Ga6Ag5Mg (C2/m), (010) slab, 8.8 Å film | r2SCAN | mean distance to the nearest neighbour 2.708 Å | distance between the film's outermost nuclei 7.177 Å | shortest distance between two atoms 2.671 Å
Mg2Cd3Se2Te3 (Imm2), (100) surface, 8.9 Å film | HISS (remark: doubtful: the cells may differ in a second way, such as a distortion that only some of them made, so their differences needn't come from the stated change) | ionization potential 6.3 eV
WCoPt (Imm2), (010) surface, 9.2 Å film | PBEsol | net moment 0.2 μB per atom
Zr4RuRh (P4/mmm), (101) surface, 6.2 Å film | PBEsol | surface energy 2.0 J/m²
SrBi2HfO6 (R3), Pb substituting for Bi (site 2 of 2), 1 in 6 | MGGAC | net spin moment of the cell 1.01 μB | largest spin moment on one atom 0.175 μB
AlPt2Mg (P4/mmm), (110) slab, 8.2 Å film | r2SCAN | work function 4.5 eV
Co6Ru (R-3m), Ru-site Ni, 25% Ni | optB86b-vdW | density of states within about 0.4 eV of the Fermi level 1.296 states/eV per atom | spin polarisation near the Fermi level -41.33 % | net spin moment of the cell 36.8 μB | largest spin moment on one atom 1.603 μB
Cu9Ag2AlNi3 (Cm) | HISS | density of states within about 0.4 eV of the Fermi level 0.226 states/eV per atom | spin polarisation near the Fermi level -6.37 % | largest spin moment on one atom 0.966 μB
Al2Ga4Ca3 (C2/m), (010) slab, 8.8 Å film | HSE06 | work function 3.8 eV
ZnV2N (P63/mmc) | r2SCAN | lattice constant a 2.869 Å | lattice constant c 12.92 Å
HgAsP (R3m), P-site Sb, 1 in 16 | PBEsol | computed gap between filled and empty levels 0.000 eV
Sn3ZnAu3 (R-3) | r2SCAN+SOC | density of states within about 0.4 eV of the Fermi level 0.362 states/eV per atom